Computed values

InSb (F-43m) with Ge replacing 6.25% of the Sb atoms (9.0×10²⁰ cm⁻³), periodic array of neutral dopants, at the undoped r2SCAN+rVV10 lattice, site symmetry -43m by r2SCAN (remark: not checked against measurements) => mean nearest-neighbor distance of Ge 2.635 Å, displacement of Ge from the lattice site 0.00 Å, mean nearest-neighbor distance of the replaced atom in the undoped host 2.824 Å